First-principles data

compound	space group	method	r2SCAN electronic dielectric constant ε∞
ThOTe (thorium oxide telluride)	No. 129	r²SCAN, on the structure from r²SCAN	8.16